monoclinic ZrO2 (P21/c), B_{Zr} defect, q = -1, B relaxed off-site to a vacancy–interstitial-like geometry, no electron–phonon scattering, defect density 1e20 cm⁻³
functional: HSE06 (partly with r2SCAN force constants) + T-matrix and Boltzmann transport
remark: the same calculation in r2SCAN missed its lab check on dopants that give free carriers; the defect's scattering is probably a little low; the host's anharmonic force constants fit less well than usual
mean defect-induced phonon scattering rate at 1.5 THz: 6.6 ns⁻¹
mean defect-induced phonon scattering rate at 2 THz: 22 ns⁻¹
mean defect-induced phonon scattering rate at 3 THz: 96 ns⁻¹
mean defect-induced phonon scattering rate at 4 THz: 130 ns⁻¹
mean defect-induced phonon scattering rate at 6 THz: 170 ns⁻¹
mean defect-induced phonon scattering rate at 8 THz: 200 ns⁻¹

Rh(111) with 25% of its top-layer atoms replaced by Co
functional: r2SCAN+rVV10
remark: the added element's arrangement is assumed
workfunction: 5.08 eV